Calculated properties

* Zn2Be2HgSTe4 (P1, no. 1): LAK theoretical band gap 2.18 eV